Calculated properties

According to DFT-r2SCAN, the (001) face of Zr-Ni-Zn compound Zr4NiZn (No. 97) (without spin polarization) has a surface energy per unit area of 1.71 J/m².
According to DFT-r2SCAN, the (11-1) face of Nb-W-Mo compound Nb3WMo6 (No. 11) has a surface energy per unit area of 3.30 J/m².
According to r²SCAN+rVV10, the (101) surface of BaLaCuSe3 (Pnma) has a surface energy per unit area of 0.66 J/m².
At the DFT-r2SCAN level, the (0001) face of nickel copper silicide (Ni15CuSi24) (No. 156) (without spin polarization) shows a surface energy per unit area of 1.67 J/m².